First-principles data

Calculations on orthorhombic CuAgBa$_4$O$_6$ in Cmcm, orthorhombic with r2SCAN yield a frequency of the highest phonon mode of 610 1/cm, a maximum ω$_{LO}$(Γ) of 610 1/cm, an average phonon frequency of 233 1/cm, a Debye temp. (from avg. phonon frequency) of 447 K, a largest gap in the vibrational density of states (VDOS) of 11 1/cm and a ZPE of 43.4 meV per atom. Calculations on anti-K2NiF4-type Sr$_4$Sb$_2$O with r2SCAN+rVV10 yield a largest electro-optic tensor element r$_{ij}$ of 0.00 pm/V, a (n³r)_max of 0.00 pm/V and a maximum n³r/ε with ε along the applied field of 0.00 pm/V. Calculations on rhombohedral PrKTe$_2$ in R$\bar{3}$m, rhombohedral with r2SCAN+rVV10 yield a first-neighbor distance r(Pr–Te) of 3.21 Å and a first-neighbor distance r(K–Te) of 3.50 Å. With r2SCAN, we obtain for tetragonal In$_8$RhCe$_2$ in P4/mmm, tetragonal a mean linear expansion coefficient α at 100 K of 11.6 10⁻⁶/K, a mean linear expansion coefficient α at 200 K of 13.6 10⁻⁶/K, a mean linear expansion coefficient α at 300 K of 14.1 10⁻⁶/K, a mean linear expansion coefficient α at 400 K of 14.2 10⁻⁶/K, a mean linear expansion coefficient α at 500 K of 14.3 10⁻⁶/K and a mean linear expansion coefficient α at 700 K of 14.3 10⁻⁶/K. With r2SCAN, we obtain for rhombohedral RuCa$_4$O$_6$ in R$\bar{3}$c, rhombohedral a percent change in lattice parameter a per 1% change in volume of 0.39 and a percentage change in lattice constant c for a volume change of 1% of 0.22. With r2SCAN, we obtain for ZrGa2-type Al$_2$Ti (temperature: 600 K) a 3rd-order/2nd-order force ratio in percent for thermal displacements with classical statistics of 17, a % of heat-carrying phonon scattering from 4ph processes of 17 and an off-diagonal contribution to lattice thermal conductivity in percent of 3. With r2SCAN+U, we obtain for triclinic Sr$_6$YMnB$_6$O$_{18}$ in P$\bar{1}$, triclinic a c$_V$(298 K) of 0.531 J g⁻¹ K⁻¹. With r2SCAN+U, we obtain for rhombohedral PdNiLa$_2$O$_6$ in R$\bar{3}$, rhombohedral a net magnetization of 0.00 μB/atom. With r2SCAN, we obtain for PtIn in C2/m (at 300 K) (remark: metallic, and in good metals electrons carry most of the heat; the lattice part leaves out scattering by electrons, so may be too high) an a-axis phonon thermal conductivity κ$_{ph}$ of 1.3 W/(m K), a LTC along the b-axis of 1.6 W/(m K) and a lattice thermal conductivity along the c axis of 1.2 W/(m K). With r2SCAN and r2SCAN+rVV10, we obtain for monoclinic Sn$_2$Mg$_2$AsP$_3$ in C2, monoclinic a largest ω$_{LO}$ among the polar modes of 385 1/cm. With r2SCAN, we obtain for monoclinic MgTeO$_4$ in P2$_1$/c, monoclinic (temperature: 300 K) a median mean free path of heat-carrying phonons of 52 nm, a median speed of heat-carrying phonons of 4.0 km s⁻¹ and a median lifetime of the phonons responsible for heat conduction of 12 ps. Calculations on VP4 in C2/c (at 300 K) with r2SCAN yield a wavenumber below which modes carry 50% of the heat in a polycrystal with 100 nm grains of 134 1/cm and a wavenumber below which modes carry 90% of the heat in a polycrystal with 100 nm grains of 265 1/cm.